[HSEsol] AgHg2InTe4 [P-42m, No. 111]: net spin moment = 0.0 Bohr magnetons per atom
[r2SCAN+rVV10] BaZrSe3 [Pnma, No. 62]: net spin moment = 0.0 Bohr magnetons per atom
[r²SCAN] SrInRuO5 [Fmmm, No. 69]: net spin moment = 0.0 Bohr magnetons per atom
[r2SCAN+U] Fe4Ga2O9 [C2/m]: net spin moment = 0.0 Bohr magnetons per atom
[r²SCAN] Au2ScRuO6 [C2]: net spin moment = 0.0 Bohr magnetons per atom
[r2SCAN+rVV10] Zn2AuSbO6 [P-1]: net spin moment = 0.0 Bohr magnetons per atom
[r²SCAN] Ba2OsC2 [Cmcm]: net spin moment = 0.0 Bohr magnetons per atom
[r2SCAN+rVV10] HgBe4Se5 [Pna21, No. 33]: net spin moment = 0.0 Bohr magnetons per atom
[r²SCAN] ScSiTe3 [R-3, No. 148]: net spin moment = 0.0 Bohr magnetons per atom
[GGA-PBEsol] ZrNb3Fe8 [P-4m2, No. 115] (remark: the magnetic order is undecided): net spin moment = 0.0 Bohr magnetons per atom
[r2SCAN+U] CuGa2O4 [Pmma, No. 51]: net spin moment = 0.0 Bohr magnetons per atom
[r2SCAN+U] Gd2VO5 [P21/c, No. 14] (remark: the magnetic order is undecided): net spin moment = 0.8 Bohr magnetons per atom